First-principles data

Task: estimate the DFT (r2SCAN) result for AuGaTe2 [C2/m].
Answer: lattice parameter along the a axis 7.104 angstrom, b lattice parameter 4.116 angstrom, c lattice constant 7.074 angstrom, density 8.903 g/cc, average distance from each atom to its closest neighbor 2.894 angstrom and conventional-cell β 109.7 °

Q: What does DFT (PBE) give for Zr3Ti3In2C2 [P-4m2] (biaxially strained by +1.5% in the (001) plane)?
A: The lattice parameter along the a axis is 4.491 angstrom, the c lattice constant is 8.747 angstrom, the density is 6.315 g/cc, the average distance from each atom to its closest neighbor is 2.382 angstrom, the shortest center-to-vertex distance in the Zr coordination polyhedron is 2.245 angstrom and the maximum first-shell bond length around zirconium is 2.265 angstrom.

Task: estimate the DFT (r2SCAN) result for Ru2Rh [C2/c] (ε_[001] = +1.2%, uniaxial).
Answer: lattice parameter along the a axis 8.132 angstrom, b lattice parameter 4.680 angstrom, c lattice constant 5.137 angstrom, density 12.36 g/cc, average distance from each atom to its closest neighbor 2.641 angstrom and shortest center-to-vertex distance in the Ru coordination polyhedron 2.641 angstrom

Task: estimate the PBE+D3(BJ) result for Hf2TiSnS8 [Cm] (biaxially strained by +3% in the (100) plane).
Answer: lattice parameter along the a axis 13.02 angstrom, b lattice parameter 3.668 angstrom, c lattice constant 12.80 angstrom, density 4.906 g/cc, average distance from each atom to its closest neighbor 2.511 angstrom and shortest center-to-vertex distance in the Ti coordination polyhedron 2.395 angstrom

Q: What does DFT (PBE) give for Mo2CoNiSi8 [P2/m]?
A: The lattice parameter along the a axis is 6.397 angstrom, the b lattice parameter is 3.677 angstrom, the c lattice constant is 7.671 angstrom, the density is 5.120 g/cc, the average distance from each atom to its closest neighbor is 2.334 angstrom and the conventional-cell β is 106.2 °.

Task: estimate the DFT (r2SCAN) result for KLaHfTiO6 [F-43m] (external pressure of 6 GPa).
Answer: lattice parameter along the a axis 7.919 angstrom, density 6.693 g/cc, average distance from each atom to its closest neighbor 2.115 angstrom, shortest center-to-vertex distance in the Ti coordination polyhedron 1.931 angstrom, maximum first-shell bond length around titanium 1.931 angstrom and volumetric strain -2.909 %

Task: estimate the DFT (PBEsol) result for Au3InSn4 [P-3m1] (biaxially strained by -2.25% in the (11-20) plane).
Answer: lattice parameter along the a axis 4.335 angstrom, c lattice constant 22.76 angstrom, density 10.33 g/cc, average distance from each atom to its closest neighbor 2.807 angstrom, shortest center-to-vertex distance in the Sn coordination polyhedron 2.779 angstrom and maximum first-shell bond length around tin 3.567 angstrom

Task: estimate the DFT (PBEsol) result for Zr5Al2C3 [R-3m] (+1% biaxial strain in the (0001) plane).
Answer: lattice parameter along the a axis 3.335 angstrom, c lattice constant 51.13 angstrom, density 5.526 g/cc, average distance from each atom to its closest neighbor 2.433 angstrom, shortest center-to-vertex distance in the C coordination polyhedron 2.249 angstrom and maximum first-shell bond length around carbon 2.379 angstrom